DFT results

compound; symmetry; case; theory; remark; result
corundum-type diindium trioxide(0001); R-3c; t_film = 7.4 Å; RPBE; doubtful: it includes the strain energy of another functional's geometry; surface energy γ 1.04 J/m2
PbCdTe2; R-3m; -; RPBE; doubtful; DOS within ~0.2 eV of EF 0.068 states/eV per atom
CoNiGeSi; Pmc21; (010) surface, 11.6 Å film; SevenNet-l3i5 (machine-learned potential); -; surface energy γ 1.66 J/m2
HfTiN2(001); Pmmn; t_film = 18.7 Å; r2SCAN+SOC; -; calculated band gap 0.00 eV